Crystal	Symmetry	Method	V/N [Å3/atom]
CrCu₂InSe₄	Pm, monoclinic	r2SCAN meta-GGA	20.7